Simulation summary

- Si2Cl6 on Si-terminated tetragonal MoSi2(112) in the presence of preadsorbed fluorine (12.1 × 10¹⁴ atoms/cm²), slab cell with a surface area of 1.24 nm²: optB88-vdW//rev-vdW-DF2 (remark: the same calculation in rev-vdW-DF2 missed its lab check on clean surfaces; the surface itself rearranges; may include a further rebuilding of the surface) adsorption energy (negative if bound) -0.82 eV, change in adsorption energy from the clean surface (positive if weaker) -0.09 eV
- O3(ads) on Cl-precovered Ir(111) with an Cl areal density of 7.8 × 10^14 cm⁻², slab cell with a surface area of 1.03 nm²: RPBE//rev-vdW-DF2 (remark: the same calculation in rev-vdW-DF2 missed its lab check on clean surfaces; an adsorbed state may be short-lived; only a state on top of the layer, and a chemisorbed one may have been missed; it may split as it lands; the search may have missed a lower arrangement of the layer) adsorption energy (negative if bound) 0.12 eV
- HCOOH adsorbed on Mo(110) precovered with 7.1 CO per nm², 1.12 nm² cell: r2SCAN+rVV10//rev-vdW-DF2 (remark: the same calculation in rev-vdW-DF2 missed its lab check on clean surfaces) adsorption energy (negative if bound) -1.73 eV, change in adsorption energy from the clean surface (positive if weaker) 0.21 eV
- (CH3)2NNH2 on acac-precovered Rh(111) (1.9 acac/nm²), 1.57 nm² cell, acac: acetylacetonate: optB88-vdW//rev-vdW-DF2 (remark: the same calculation in rev-vdW-DF2 missed its lab check on clean surfaces) adsorption energy (negative if bound) -1.85 eV
- AsH3 on the (001) face of fluorinated monoclinic HfO2 with 7.6 bridging F/nm², undissociated, 0.95 molecules/nm²: ωB97M-V//r2SCAN+rVV10 (remark: not checked against measurements; one of several forms of this termination; the surface is metastable, as it has a lower form) adsorption energy (negative if bound) -0.76 eV
- HCHO on Ru(0001) with 2.9 preadsorbed PF3 per nm², slab cell with a surface area of 1.02 nm²: rev-vdW-DF2 (remark: this method missed its lab check on clean surfaces) adsorption energy (negative if bound) -1.43 eV, change in adsorption energy from the clean surface (positive if weaker) -0.04 eV